Calculated properties

RbTlO (P4/nmm) by PBE (remark: doubtful) → electron effective mass m* 0.67 m_e
Sr₃HfZr₂O₉ (P4/mmm, No. 123), +2% uniaxial deformation along [001], cell otherwise fixed by r2SCAN → electron effective mass m* 0.53 m_e
Rb₂CaH₄ (I4/mmm, No. 139), -3% (110) biaxial strain by PBEsol → electron effective mass m* 0.75 m_e
In₂GaP₃ (I-4m2, No. 119), -3% biaxial (110) strain at constant perpendicular cell length by WC → electron effective mass m* 0.11 m_e